Computed values

An interstitial hydrogen atom in alpha-Al<sub>2</sub>O<sub>3</sub> [R-3c, rhombohedral] (q = +1, defect density 1×10²⁰ cm⁻³, RTA at 300 K, without phonon-carrier scattering) was studied in PBEsol (partly with r²SCAN force constants) + T-matrix and Boltzmann transport (remark: the same calculation in r2SCAN missed its lab check on dopants that give free carriers; the defect's scattering is probably a little low), where its phonon frequency (below which 50% of the heat is carried) equals 4.6 THz and its phonon mean free path (below which 50% of the heat is carried) equals 52 nm.
The 96 O atoms in a-InGaZnO<sub>4</sub> obtained at a quenching rate of 3 K ps⁻¹ (melt-quench model no. 5, without defects) was studied in r²SCAN (remark: not checked against measurements; a learned potential made the glass), where its mean initial-state O 1s binding-energy shift (of the 6 bonded to 2 In and 2 Zn, relative to the mean of all) equals -0.24 eV, its mean initial-state O 1s binding-energy shift (of the 6 bonded to 3 In and 1 Ga, relative to the mean of all) equals 0.27 eV, its mean initial-state O 1s binding-energy shift (of the 3 bonded to 3 In and 1 Zn, relative to the mean of all) equals 0.02 eV, its mean initial-state O 1s binding-energy shift (of the 10 bonded to 1 In and 2 Ga, relative to the mean of all) equals 0.20 eV, its mean initial-state O 1s binding-energy shift (of the 18 bonded to 1 In, 1 Ga and 1 Zn, relative to the mean of all) equals -0.06 eV and its mean initial-state O 1s binding-energy shift (of the 8 bonded to 1 In, 1 Ga and 2 Zn, relative to the mean of all) equals 0.30 eV.
the gas-phase dissociative electron attachment e⁻ + Hf(EtCp)(NMe2) → Hf(NMe2) + EtCp⁻ was studied in B2GP-PLYP-D3(BJ)//ωB97X-D3(BJ) (remark: not checked against measurements), where its thermochemical threshold energy at 0 K equals 2.50 eV.
A C atom (in C4H10AlO; bonded to 3 H and Al) of reacted AlMe2(OiPr) (split into C4H10AlO (on Mo) and CH3 (on Mo)) on clean Mo(110) (adsorbate coverage of 0.89 per nm²) was studied in r²SCAN ΔSCF on r²SCAN+rVV10 geometries (remark: not checked against measurements; other products may be lower), where its initial-state part of the C 1s shift (relative to C bonded to 3 H and Al in gaseous AlMe2(OiPr), after adding the adsorbate-free surface's work function) equals 0.78 eV.
the reaction Ni(Me-amd)* → Ni* + Me-amd* on Al/Ni-terminated NiAl(110) (Me-amd: N,N'-dimethylacetamidinate) was studied in rev-vdW-DF2 (remark: the saddle has no imaginary mode on a rigid slab), where its Ni-N distance in the transition state (breaking bond) equals 3.21 Å, its net Bader charge on the adsorbate in the transition state equals -1.55 e and its zero-point correction to the forward barrier equals -0.01 eV.
gaseous GaCl(OiPr)⁻ (singlet, anion of: chloro(isopropoxo)gallium) was studied in ωB97X-D3(BJ), where its Hirshfeld charge on the Ga atom equals -0.04 e, its Hirshfeld charge on the Cl atom equals -0.47 e and its Hirshfeld charge on the isopropoxo ligand equals -0.49 e.
Within rev-vdW-DF2, the surface step N<sub>2</sub>H<sub>4</sub>* + O* → NH<sub>2</sub>NH* + OH* on the (0001) face of ruthenium (remark: not checked against measurements) is found to have a reaction energy (each species adsorbed separately) of -0.01 eV.
Within GGA-PBEsol, TiPdGe [P-62m] (r2SCAN structure) is found to have a ballistic conductance per area (across the (0001) plane) of 0.187 ×10¹⁵ S/m², a ballistic conductance per area (across the (10-10) plane) of 0.137 ×10¹⁵ S/m², a ballistic conductance per area (across the (11-20) plane) of 0.140 ×10¹⁵ S/m² and a ballistic conductance per area (across the (10-11) plane) of 0.179 ×10¹⁵ S/m².